Simulation summary

At the DFT-HSE06 level, a (0001) slab of MnBa₃N₃ (P6₃/m, No. 176) (film 5.4 angstroms in thickness) shows a largest single-site spin moment (m_max) of 0.883 μ_B.